Within Meep, on r²SCAN with the gap of HSE06, BaPbTi₂O₆ [I4mm] is found to have a wire-grid polarization extinction ratio (PER) at 248 nm of 13.9 dB and a wire grid polariser transmission at 248 nm of 52 %.